Computed values

| Compound | Space group | System | Method | Result | experiment |
|---|---|---|---|---|---|
| Co<sub>2</sub>Rh | P-3m1 | - | PBE | electronic density of states near the Fermi level (within about 0.2 eV) 1.040 states/eV per atom; DOS spin polarization near E<sub>F</sub> -7.69 %; largest local magnetic moment (spin contribution) 1.673 Bohr magnetons | - |
| Ag<sub>3</sub>Au | Pmmn | - | LAK | electronic density of states near the Fermi level (within about 0.2 eV) 0.225 states/eV per atom | - |
| Co<sub>2</sub>LaGeSi | I4mm | -2.25% biaxial strain in the (110) plane, other dimensions held | PBE | electronic density of states near the Fermi level (within about 0.2 eV) 0.809 states/eV per atom; energy relative to the unstrained structure 15.35 meV per atom; average in-plane stress (tensile positive) -6.889 GPa | - |
| beta-AlLi | - | - | r2SCAN | electronic density of states near the Fermi level (within about 0.2 eV) 0.124 states/eV per atom | - |
| HgI | Fm-3m | - | rSCAN | electronic density of states near the Fermi level (within about 0.2 eV) 0.574 states/eV per atom; average Fermi velocity 6.917 10⁵ m/s | - |
| Co<sub>3</sub>Ru<sub>4</sub> | R-3m | - | r2SCAN | electronic density of states near the Fermi level (within about 0.2 eV) 1.189 states/eV per atom; DOS spin polarization near E<sub>F</sub> -12.74 %; largest local magnetic moment (spin contribution) 1.875 Bohr magnetons | - |
| Co | Fd-3m | - | PBEsol | electronic density of states near the Fermi level (within about 0.2 eV) 1.172 states/eV per atom; DOS spin polarization near E<sub>F</sub> -70.71 %; largest local magnetic moment (spin contribution) 1.820 Bohr magnetons | Co (P63/mmc): ordered moment 1.72 μB (for Co, 0 K, neutron diffraction) |
| simple cubic Ge | Pm-3m | - | PBEsol | electronic density of states near the Fermi level (within about 0.2 eV) 0.458 states/eV per atom; average Fermi velocity 14.48 10⁵ m/s; G<sub>VRH</sub> 26.16 GPa; E<sub>Hill</sub> 70.86 GPa; C<sub>11</sub> 175.6 GPa; C<sub>12</sub> 33.95 GPa | Ge (Fd-3m): shear modulus 54.5 GPa (isotropic aggregate from single-crystal elastic data), Young's modulus 130 GPa |
| VNb<sub>2</sub>TaC<sub>2</sub> | Cm | +3.6% uniaxial strain along [100], other dimensions held | PBE | electronic density of states near the Fermi level (within about 0.2 eV) 0.384 states/eV per atom; energy relative to the unstrained structure 16.08 meV per atom; longitudinal stress in uniaxial tension (+) or compression (−) 10.62 GPa | - |
| GeSiCSn | R3m | - | r2SCAN+rVV10 | electronic density of states near the Fermi level (within about 0.2 eV) 0.318 states/eV per atom; average Fermi velocity 8.898 10⁵ m/s | - |
| IrPtGeSi | P21/m | -4.5% uniaxial strain along [010], other dimensions held | RPBE | electronic density of states near the Fermi level (within about 0.2 eV) 0.186 states/eV per atom | - |
| SnTiSe<sub>4</sub> | P2/m | at 4 GPa | LDA | electronic density of states near the Fermi level (within about 0.2 eV) 0.295 states/eV per atom | - |
| NiW | P4/mmm | +1.6% biaxial strain in the (001) plane | LDA | electronic density of states near the Fermi level (within about 0.2 eV) 0.830 states/eV per atom; average Fermi velocity 4.344 10⁵ m/s; average in-plane stress (tensile positive) 7.927 GPa | - |
| Cu3Au3Sn2 | Amm2 | - | WC | electronic density of states near the Fermi level (within about 0.2 eV) 0.267 states/eV per atom | - |
| osbornite (TiN) | - | - | AM05 | electronic density of states near the Fermi level (within about 0.2 eV) 0.398 states/eV per atom; average Fermi velocity 7.426 10⁵ m/s | - |
| Ag<sub>4</sub>NaSb<sub>2</sub> | R-3m | - | WC | electronic density of states near the Fermi level (within about 0.2 eV) 0.285 states/eV per atom | - |